Formula & Method & O2 dissociation barrier [eV] & O2 dissociative adsorption energy [eV] & Work function before O2 arrives [eV] \\
\hline
O2 on V(110), with oxygen at 1/2 ML & BEEF-vdW (VASP, free layers: 2, k points: 12, layers: 4) & 0.00 & -7.80 & 5.57 \\